formula	space group	system	functional	remark	result	observed
CsAuO	Cmcm	(100) surface, 11.6 Å film	GGA-PBEsol	-	CBM depth below vacuum 1.59 eV	-
GaAlNAs	R3m, #160	Pb-on-Ga substitution, site fraction 1/7	GGA-PBEsol	doubtful: it includes the strain energy of another functional's geometry	energy of substitution 2.65 eV	-
marcasite RuP2	-	-	PET-OMat-S (machine-learned potential)	-	B0 189 GPa	-
TiAl	P-6m2, #187	(11-20) surface plane, slab thickness = 8.6 Å	PET-OMat-S (machine-learned potential)	-	specific surface energy 1.47 J/m2	-
CoAl	R-3m, #166	Ru-on-Co substitution, site fraction 1/16	optB88-vdW	-	DOS within ~0.4 eV of EF 0.958 states/eV per atom; spin polarization near the Fermi level -15.24 %; largest atomic spin magnetic moment 0.488 Bohr magnetons	-
ordered CdSe0.5Te0.5	P-4m2, #115	neutral Cd-on-Te antisite defect, simulation box of 32 atoms	HSE06@PBE	-	calculated width of the largest electronic gap close to EF 1.120 eV; calculated HOMO-LUMO energy gap ΔEHL 1.120 eV	-
ordered Na0.5Li0.5C	C2, #5	Sr-on-Na substitution (14-fold site), site fraction 1/6	GGA-PBEsol	doubtful	total spin magnetic moment of the cell 0.206 Bohr magnetons; largest atomic spin magnetic moment 0.014 Bohr magnetons	-
ferroelectric LiNbO3	R3c, #161	(11-20) surface plane, slab thickness = 5.2 Å	GGA-PBE	-	CBM depth below vacuum 3.40 eV	LiNbO3 (R3c): electron affinity 1.5 eV